Computed values

- bare (111)-oriented nickel surface, ordered monolayer of the thiol C11H25NS (R-SH → RS* + ½ H2, R = 11-aminoundecyl), 3.85 × 10¹⁴ molecules/cm², 1 per cell: rev-vdW-DF2 (remark: this kind of calculation missed its lab check; such tilts were far too large) tilt of the tails from the surface normal 47 degrees